Fe₂Co₂Cu₅Au₃ intermetallic (Cm, No. 8), fixed Fe₂Co₂Ni₅Au₃ cell
functional: PBEsol
magnetic moment: 0.73 μB/atom

zinc gallium bismuth oxide Zn₂GaBiO₆ (R3, No. 146)
functional: MACE-MPA-0 (machine-learned potential)
elastic constant C44: 50.53 GPa
Poisson's ratio (Hill average): 0.340
longitudinal speed of sound in a polycrystal: 5.770 km/s
transverse speed of sound in a polycrystal: 2.839 km/s
elastic Debye temperature: 419.8 K

Co₃PdNi₄ intermetallic (Pmm2, No. 25)
functional: r²SCAN
density of states within about 0.2 eV of the Fermi level: 0.971 states/eV per atom
spin polarisation near the Fermi level: -71.25 %
largest spin moment on one atom: 2.035 μB

Ti₄CuNi intermetallic (P4/mmm, No. 123), under an applied pressure of 8 GPa
functional: PBEsol
volume: 13.8 Å³/atom